Simulation summary

Formula & Symmetry & Method & Incompressibility [GPa] \\
\hline
In$_2$Al$_2$AsSb$_3$ & P$\bar{4}$m2 & PET-OMAD-S (machine-learned potential) & 50 \\